Calculations on Ta5GeSi2 (space group I4/mcm) with r2SCAN yield a lightness (L*) of 77, an a* (CIELAB colour) of 0.00, a b* of 5 and a metric chroma C*ab of 5.

Calculations on L21 Co2GaZr with r2SCAN (remark: metallic, and in good metals electrons carry most of the heat) yield a B/G of 1.71, a longitudinal sound velocity vL of 5.72 km/s, a transverse wave speed cT of 3.28 km/s, a mean sound velocity vm of 3.64 km/s, a Debye characteristic temperature of 451 K and a minimum lattice thermal conductivity κ_min of 1.2 W m-1 K-1.